HSE06 on r²SCAN geometries run on amorphous In-Ga oxide (In:Ga = 1:2), O atom (bonded to 2 In and 1 Ga; 3.53 Å from the defect) at interstitial H (charge -1; as H on metal; nearest metals Ga at 1.6 Å, Ga at 1.8 Å, Ga at 2.9 Å, Ga at 3.1 Å and In at 3.2 Å) (remark: such values missed their lab check; a learned potential made the glass; usually not the lowest form at this charge; includes a lasting rearrangement of the glass) finished: ¹⁷O quadrupolar coupling constant C_Q = 5.01 MHz
HSE06 on r²SCAN geometries run on amorphous Ga-Zn oxide (Ga:Zn = 1:2), O atom (bonded to 1 Ga and 3 Zn; 3.86 Å from the defect) at interstitial H (charge +1; as a hydroxyl; nearest metals Zn at 2.5 Å, Ga at 2.5 Å, Zn at 2.6 Å, Zn at 2.9 Å and Zn at 3.1 Å) (remark: such values missed their lab check; a learned potential made the glass) finished: ¹⁷O quadrupolar coupling constant C_Q = -2.86 MHz
LAK on r²SCAN geometries run on non-crystalline In–Ga–Zn oxide with [In]:[Ga]:[Zn] = 1:3:6, O atom (bonded to 2 In and 1 Ga; 1.69 Å from the defect) at interstitial H (charge -1; as a hydroxyl; nearest metals Ga at 2.5 Å, Zn at 2.7 Å, Ga at 2.8 Å, Zn at 2.9 Å and In at 2.9 Å) (remark: such values missed their lab check; a learned potential made the glass; metals trap two of the electrons, and in HSE06 such forms are almost never as stable as charge +1; includes a lasting rearrangement of the glass) finished: ¹⁷O quadrupolar coupling constant C_Q = 3.32 MHz
LAK on r²SCAN geometries run on amorphous Ga-Zn-O with Ga:Zn = 5:1, O atom (bonded to 2 Ga and 2 Zn; 3.56 Å from the defect) at interstitial H (charge +1; as a hydroxyl; nearest metals Ga at 2.4 Å, Zn at 2.6 Å, Ga at 2.6 Å, Zn at 3.1 Å and Ga at 3.1 Å) (remark: such values missed their lab check; a learned potential made the glass; includes a lasting rearrangement of the glass; the sign means little, as η is near 1) finished: ¹⁷O quadrupolar coupling constant C_Q = 3.04 MHz
HSE06 on r²SCAN geometries run on amorphous In-Ga-O with In:Ga = 3:1, O atom (bonded to 2 In and 1 Ga; to 1 In and 2 Ga without the defect; 2.55 Å from the defect) at interstitial H (charge +1; as a hydroxyl; nearest metals Ga at 2.5 Å, In at 2.5 Å, Ga at 2.7 Å, In at 2.7 Å and Ga at 3.0 Å) (remark: such values missed their lab check; a learned potential made the glass; includes a lasting rearrangement of the glass) finished: ¹⁷O quadrupolar coupling constant C_Q = 5.49 MHz
LAK on r²SCAN geometries run on amorphous In-Ga-Zn oxide (In:Ga:Zn = 2:1:1), O atom (bonded to 2 In and 2 Zn; 3.28 Å from the defect) at an O vacancy (charge +2; the missing O was bonded to 3 In and 1 Zn; nearest metals In at 2.2 Å, In at 2.4 Å, In at 2.4 Å, Zn at 2.9 Å and Ga at 3.5 Å) (remark: such values missed their lab check; a learned potential made the glass; includes a lasting rearrangement of the glass; the sign means little, as η is near 1) finished: ¹⁷O quadrupolar coupling constant C_Q = 1.74 MHz
DFT-r2SCAN run on non-crystalline In–Ga–Zn oxide with [In]:[Ga]:[Zn] = 3:2:1, O atom (bonded to 1 In, 2 Ga and 1 Zn; 2.78 Å from the defect) at interstitial H (charge -1; as H on metal; nearest metals Ga at 1.7 Å, Ga at 1.9 Å, Ga at 2.8 Å, Ga at 2.9 Å and In at 3.3 Å) (remark: such values missed their lab check; a learned potential made the glass; usually not the lowest form at this charge) finished: ¹⁷O quadrupolar coupling constant C_Q = 2.75 MHz, EFG asymmetry parameter η = 0.61
DFT-r2SCAN run on amorphous Ga-Zn oxide (Ga:Zn = 2:1), O atom (bonded to 2 Ga and 1 Zn at 1.87 to 2.00 Å), defect-free, quenched sample 5 (remark: such values missed their lab check; a learned potential made the glass) finished: ¹⁷O quadrupolar coupling constant C_Q = 2.81 MHz, EFG asymmetry parameter η = 0.23
DFT-r2SCAN run on non-crystalline In–Ga–Zn oxide with [In]:[Ga]:[Zn] = 2:1:3, O atom (bonded to 1 In, 1 Ga and 1 Zn; to 2 In, 1 Ga and 1 Zn without the defect; 2.98 Å from the defect) at an O vacancy (charge +2; the missing O was bonded to 2 In and 1 Zn; nearest metals Zn at 2.4 Å, Zn at 2.6 Å, In at 2.7 Å, In at 3.0 Å and In at 3.1 Å) (remark: such values missed their lab check; a learned potential made the glass) finished: ¹⁷O quadrupolar coupling constant C_Q = 3.81 MHz, EFG asymmetry parameter η = 0.42
LAK on r²SCAN geometries run on amorphous In-Ga-Zn oxide (In:Ga:Zn = 5:1:3), O atom (of a hydroxyl; neighbours Ga at 1.97 Å (which has 4 O), In at 2.16 Å (5 O), Zn at 2.35 Å (5 O); H at 0.994 Å; 0.99 Å from the defect) at interstitial H (charge +1; as a hydroxyl; nearest metals Ga at 2.3 Å, In at 2.5 Å, Ga at 2.8 Å, In at 2.9 Å and Zn at 3.0 Å) (remark: such values missed their lab check; a learned potential made the glass; includes a lasting rearrangement of the glass; the sign means little, as η is near 1) finished: ¹⁷O quadrupolar coupling constant C_Q = -4.15 MHz, EFG asymmetry parameter η = 0.95
DFT-r2SCAN run on non-crystalline In–Ga–Zn oxide with [In]:[Ga]:[Zn] = 1:1:4, O atom (bonded to 1 In, 1 Ga and 2 Zn at 1.90 to 2.17 Å), no defects, quench #6 (remark: such values missed their lab check; a learned potential made the glass) finished: ¹⁷O quadrupolar coupling constant C_Q = 3.64 MHz, EFG asymmetry parameter η = 0.30
DFT-r2SCAN run on amorphous In-Zn oxide (In:Zn = 1:1), O atom (bonded to 4 In; 2.53 Å from the defect) at interstitial H (charge -1; as H on metal; nearest metals In at 1.9 Å, In at 2.0 Å, In at 2.6 Å, In at 3.2 Å and In at 3.5 Å) (remark: such values missed their lab check; a learned potential made the glass; usually not the lowest form at this charge; the sign means little, as η is near 1) finished: ¹⁷O quadrupolar coupling constant C_Q = 2.11 MHz, EFG asymmetry parameter η = 0.97